Simulation summary

Y2Pt3Cu [P63/mmc], (10-10) surface, 14.1 Å slab / HSE / calculated E_gap: 0.00 eV
BaLaPt8B2 [P6/mmm], point defect B_{Pt}^{×} (6-fold site), 36-site supercell / HSE / average DOS within approximately ±0.4 eV of the Fermi level: 0.263 states/eV per atom
YPd2Sn [P63/mmc], neutral Pd interstitial, 32-atom cell / optB88-vdW / average DOS within approximately ±0.4 eV of the Fermi level: 0.519 states/eV per atom
CrAl [Imma] / PBEsol+SOC / average DOS within approximately ±0.2 eV of the Fermi level: 0.823 states/eV per atom
CaAl3Ge [P1] / r²SCAN / bulk modulus: 60 GPa
Ir2Co5 [R-3m], (11-20) surface, 3.9 Å slab / MACE-MPA-0 (machine-learned potential) / γ_surf: 2.47 J m⁻²
Au12In3Bi [Amm2] / r²SCAN / a-axis length: 4.718 Å / lattice parameter b: 12.47 Å / lattice parameter c: 10.37 Å
rock-salt strontium polonide, (001) surface, 10.1 Å slab / HSEsol / calculated smallest direct gap: 2.427 eV